First-principles data

Calculations on the (0001) hcp zinc surface (16.2 Å film) with PBE (remark: doubtful: it includes the strain energy of another functional's geometry) yield a specific surface energy of 0.23 J/m². In the lab, the (0001) surface of Zn (P63/mmc) shows a surface energy of 0.575 J/m² (hcp, single crystal, (0001) face, cleavage).
Calculations on the v$_{\mathrm{Ge}}^{×}$ defect (site 2 of 5) in ordered Ge$_{0.875}$Si$_{0.125}$ [Amm2] (32-atom cell) with PBEsol yield an average nearest-neighbor outward relaxation at the defect site of -0.385 Å and a largest host-atom relaxation distance of 0.560 Å.
With PBEsol, we obtain for the (110) tetragonal silver indium sulfide surface (8.2 Å film) a ⟨d$_{NN}$⟩ of 2.431 Å, a slab thickness d between the centres of the outermost atoms of 7.043 Å and a shortest interatomic contact of 2.368 Å.
With PBE, we obtain for the (10-10) surface of WN [P63mc] (10.0 Å film) a DOS within ~0.4 eV of E$_{F}$ of 0.613 states/eV per atom.
With PBE, we obtain for a neutral N vacancy (site 1 of 2) in Li16Nb2N8O [R-3] (27-atom cell, from the pure elements) an E$_{f}$ of 4.25 eV.
Calculations on Hf3Si3N8 [Pm] with PET-OMat-S (machine-learned potential) yield a frequency of the highest optical mode at Γ in the computed cell of 976.6 cm-1.
With PET-OMat-S (machine-learned potential), we obtain for CsRbMg$_{2}$Br$_{3}$I$_{3}$ [P-6m2] (remark: doubtful: the cell and its end members may not have kept one structure) a mixing energy relative to Cs$_{2}$Mg$_{2}$Br$_{3}$I$_{3}$ and Rb$_{2}$Mg$_{2}$Br$_{3}$I$_{3}$ in the P-6m2 structure of 1.034 meV/atom.
Calculations on the (11-20) InBPSb surface [P3m1] (5.8 Å film) with PBE0@PBE yield a calculated bandgap energy of 1.36 eV.